Crystal, Symmetry, System, Functional, Result
LaAgO₂, #166, at p = 10 GPa, LDA, volume 17.3 Å³ per atom
LiAgTa₂O₆, #155, -, PBEsol, volume 11.4 Å³ per atom
ZrTaNb2N4, Pmm2, -1% biaxial strain in the (001) plane, PBEsol, "density of states within about 0.2 eV of the Fermi level 0.328 states/eV per atom; energy relative to the unstrained cell 4.509 meV/atom; mean in-plane stress, positive in tension -6.699 GPa"
antiperovskite Fe₂Ni₂N, #123, "(001) biaxial strain, ε = -2.4%", MACE-MPA-0 (machine-learned potential), "energy relative to the unstrained cell 9.201 meV/atom; mean in-plane stress, positive in tension -6.425 GPa"